DFT results

Na4BaS2Cl2 (P4/mmm, #123) by PET-MAD-S 1.6 (machine-learned potential) => formation energy per atom -1.73 eV atom⁻¹
Ni2ReSn (Fm-3m, #225) by LDA (remark: doubtful) => formation energy per atom 0.30 eV atom⁻¹
NaYZr2O6 (Amm2, #38), initial space group Amm2 by PBE => formation energy per atom -3.08 eV atom⁻¹
ordered Si0.5Ge0.5 (Cm, #8) by AM05 (remark: doubtful: it includes the strain energy of another functional's geometry) => formation energy per atom 0.01 eV atom⁻¹
Li2ZrWO6 (R3) by r2SCAN (remark: doubtful: it includes the strain energy of another functional's geometry) => formation energy per atom -2.77 eV atom⁻¹
Al3PAsSb (P3m1) by PET-OMAD-S+D3(BJ) (machine-learned potential) => formation energy per atom -0.25 eV atom⁻¹
monoclinic BaBiO3 (C2/m) by SevenNet-l3i5 (machine-learned potential) => formation energy per atom -1.82 eV atom⁻¹
Rb2AgPO4 (P21/m) by PBEsol => formation energy per atom -1.86 eV atom⁻¹
Mg2HgTe3 (Imm2, #44) by PET-OMat-S (machine-learned potential) => formation energy per atom -0.63 eV atom⁻¹
LaYFe2O6 (Pmc21, #26) by PBE+U => formation energy per atom -2.87 eV atom⁻¹
Ti4CoNi3Si4 (Pm) by PBE => formation energy per atom -0.83 eV atom⁻¹
GeTa4C4Sn (P3m1, #156) by r2SCAN => formation energy per atom 0.08 eV atom⁻¹
ABW-type CsAlSiO4 by LDA => formation energy per atom -3.15 eV atom⁻¹
NiPt3Si4 (Pm) by PBE => formation energy per atom -0.63 eV atom⁻¹
YCoF6 (P42/mcm, #132) by PBE+U => formation energy per atom -3.28 eV atom⁻¹
MgCd3S2Se2 (P3m1, #156) by PBEsol => formation energy per atom -0.79 eV atom⁻¹